monoclinic Nb₂S [C2/m, monoclinic] by r²SCAN → relative spread of the superconducting gap over the Fermi surface (r2SCAN, with any SOC correction) 43 %, clean-limit London penetration depth (r2SCAN, with any spin-orbit correction) 94 nm, ξ_0 (clean limit, r2SCAN + any SOC correction) 68 nm, λ_ep⟨(ħω)²⟩ in r²SCAN, including any correction for spin–orbit coupling 319 meV², logarithmic moment ω_log of the Eliashberg spectral function at the r2SCAN level, after any spin-orbit correction 19.6 meV
orthorhombic Cu₂Ni₄Sr₃P₆ [Immm, orthorhombic] by r²SCAN → relative spread of the superconducting gap over the Fermi surface (r2SCAN, with any SOC correction) 55 %, London penetration depth λ_L in the clean limit 65 nm, ξ_0 (clean limit, r2SCAN + any SOC correction) 278 nm, λ_ep⟨(ħω)²⟩ in r²SCAN, including any correction for spin–orbit coupling 245 meV², logarithmic moment ω_log of the Eliashberg spectral function at the r2SCAN level, after any spin-orbit correction 16.2 meV